First-principles data

* ordered Mg0.25Cd0.5Zn0.25Se(001) in I-42m: r²SCAN+rVV10 E_surf 0.65 J/m²
* Zr4ON4(31-2) in C2/m: r2SCAN E_surf 1.30 J/m²
* Al2BeSiN4 in Pc, neutral vacancy on the silicon sublattice, Si-rich: r2SCAN E_f 11.01 eV
* Ti5In2N3(01-15) in R-3m: PBEsol E_surf 1.73 J/m²
* ZrAg3Te4(211) in P-43m: r²SCAN+rVV10 E_surf 0.52 J/m²
* Ga5Ti2Zr(100) in P4/mbm: r²SCAN+rVV10 work function φ 4.66 eV
* ZnPd2Zr(121) in Pmmn: r2SCAN E_surf 1.65 J/m²
* Ru4Nb3Mg in I4/mmm: r2SCAN mass per unit volume 9.53 g/cm^3, ΔE vs. competing phases -17 meV atom⁻¹, atomisation energy per atom 6.14 eV/atom, total DOS at the Fermi energy 0.41 per eV per atom
* In8Cu7LiS16 in I-4: r²SCANh heat of formation -0.74 eV/atom
* CdCu2GeTe4 in Pmn2_1: HSE06 computed E_g 0.82 eV
* InAl2P3 in Cc: HSE06 valence-band N_v*K* at the HSE06 level 2.0, HSE06 hole effective mass along the lightest direction 0.44 m_0, largest principal hole effective mass (HSE06) 1.08 m_0, smallest HSE06-calculated vertical energy distance from the hole band to the next band near the VB edge 0.02 eV, assured N_v*K* for holes (HSE06) 2.0, assured HSE06 hole DOS effective mass 1.06 m_0
* La2NiCoO6 in R-3: HSE06 volume 11.3 Å³ per atom